DFT results

Al2O3 (amorphous, 7.2 surface F per nm²), surface Al atom (bonded to 3 O and F, and to F of the adsorbate; 3.0 Å below the adsorbate-free surface's top heavy atom) beside reacted HF (split into F (on Al) and H (on O)), coverage = 0.90/nm2 | HSE06 ΔSCF on r2SCAN+rVV10 geometries (remark: its lab check passed, but had no case like this; one small patch, and a learned potential made the glass; the surface is metastable, as it has a lower form; its calibration, in a metal, may not carry over; other products may be lower) | Al 2p3/2 BE (vs. E_vac of the adsorbate-free surface, one-point calibration to experiment) 81.56 eV
clean Al(111), surface Al atom (bonded to 9 Al, and to O of the adsorbate; level with the adsorbate-free surface's top heavy atom; one of 4 alike) beside reacted O2 (split into 2 × O (on Al)), coverage = 0.91/nm2 | r2SCAN ΔSCF on r2SCAN+rVV10 geometries (remark: its lab check passed, but had no case like this; other products may be lower) | BE(Al 2p3/2) relative to the Fermi edge with single-line experimental calibration 73.06 eV | Al 2p3/2 binding energy shift relative to the substrate peak 0.41 eV | initial-state part of BE(Al 2p3/2) − BE(substrate Al 2p3/2) 0.31 eV | final-state contribution to the Al 2p3/2 core-level shift relative to the substrate peak 0.10 eV
a-SiO2 (4.1 OH/nm²), Al atom (bonded to O and 2 C, and to O of the surface) of intact adsorbed AlMe2(OiPr), coverage = 0.69/nm2 | PBEsol ΔSCF on r2SCAN+rVV10 geometries (remark: its lab check passed, but had no case like this; one small patch, and a learned potential made the glass; the surface is metastable, as it has a lower form; its calibration, in a metal, may not carry over; at best metastable, as a reacted form is lower) | Al 2p3/2 BE (vs. E_vac of the adsorbate-free surface, one-point calibration to experiment) 79.04 eV
bare (110) face of RuAl, surface Al atom (bonded to 6 Ru and Al, and to F of the adsorbate; 0.1 Å above the adsorbate-free surface's top heavy atom) beside reacted WF6 (split into F4W (on Al and Ru) and 2 × F (on Al and Ru)), coverage = 1.00/nm2 | RPBE ΔSCF on r2SCAN+rVV10 geometries (remark: its lab check passed, but had no case like this; its calibration, in a metal, may not carry over; other products may be lower) | BE(Al 2p3/2) relative to the Fermi edge with single-line experimental calibration 72.51 eV